{"formula": "Hf8AgAu7In8", "sg": "Fmm2, no. 42", "case": "close pair", "xc": "r2SCAN", "energy of the pair relative to the two isolated defects [eV]": 0.000}